Computed values

Compound; Space group; Theory; Result
Gd₂NBr₃; P1̄, #2; r2SCAN+rVV10; "Curie temperature 1.3 K; magnetic transition temperature (MFA) 7.0 K; Weiss temperature -15 K"
CdBrCl; R3m, #160; r2SCAN+rVV10; "me* (DOS) 0.33 m_0; electron effective density of states (Nc) at 300 K 4.8e+18 cm⁻³; splitting between the lowest and second-lowest conduction bands 2.53 eV; effective mass of holes 2.7 m_0; hole DOS effective mass 5.9 m_0; Nv at 300 K 3.6e+20 cm⁻³"